First-principles data

Q: What does r2SCAN with half a core hole give for an O atom (neighbours Zn at 1.91 Å (which has 3 O), Ga at 1.93 Å (4 O), Zn at 2.12 Å (4 O), In at 2.26 Å (5 O); 2.48 Å from the defect) at an O vacancy (charge +2; the missing O was bonded to 2 In and 1 Zn; nearest metals In at 2.2 Å, In at 2.4 Å, Zn at 2.6 Å, Zn at 3.7 Å and Zn at 3.7 Å) in low-density amorphous InGaZnO$_4$ (5.53 g/cm³) (remark: such values missed their lab check; a learned potential made the glass)?
A: The shift in the O K-edge absorption threshold with respect to the same atom without the defect is -0.57 eV and the ΔE$_{centroid}$ (O K-edge XAS, relative to the same atom without the defect) is -0.43 eV.

Q: What does r2SCAN with half a core hole give for an O atom (neighbours Zn at 2.01 Å (which has 4 O), In at 2.11 Å (5 O), In at 2.20 Å (5 O), In at 2.32 Å (4 O); 3.29 Å from the defect) at an O vacancy (charge 0; the missing O was bonded to 3 In; nearest metals In at 1.4 Å, In at 2.1 Å, In at 2.4 Å, In at 3.3 Å and In at 3.3 Å) in amorphous In-Zn-O with In:Zn = 2:1 (remark: such values missed their lab check; a learned potential made the glass)?
A: The shift in the O K-edge absorption threshold with respect to the same atom without the defect is -0.30 eV and the ΔE$_{centroid}$ (O K-edge XAS, relative to the same atom without the defect) is 0.08 eV.

Q: What does LAK with a full core hole on r2SCAN geometries give for an O atom (of a hydroxyl; neighbours Ga at 1.85 Å (which has 4 O), Zn at 2.01 Å (5 O); H at 0.966 Å; 0.97 Å from the defect) at interstitial H (charge +1; as a hydroxyl; nearest metals Ga at 2.5 Å, Zn at 2.6 Å, Ga at 2.8 Å, Ga at 3.4 Å and Zn at 3.5 Å) in amorphous Ga-Zn oxide (Ga:Zn = 5:1) (remark: such values missed their lab check; a learned potential made the glass; includes a lasting rearrangement of the glass)?
A: The shift in the O K-edge absorption threshold with respect to the same atom without the defect is 2.06 eV and the ΔE$_{centroid}$ (O K-edge XAS, relative to the same atom without the defect) is 0.92 eV.

Task: estimate the r2SCAN with a full core hole result for an O atom (of a hydroxyl; neighbours Ga at 1.96 Å (which has 5 O), Zn at 2.00 Å (4 O); H at 0.976 Å; 0.98 Å from the defect) at interstitial H (charge +1; as a hydroxyl; nearest metals Ga at 2.4 Å, Zn at 2.6 Å, Zn at 2.6 Å, Ga at 2.8 Å and Zn at 3.1 Å) in amorphous In-Ga-Zn-O (In:Ga:Zn = 1:3:6) (remark: such values missed their lab check; a learned potential made the glass).
Answer: shift in the O K-edge absorption threshold with respect to the same atom without the defect 1.94 eV and ΔE$_{centroid}$ (O K-edge XAS, relative to the same atom without the defect) 1.06 eV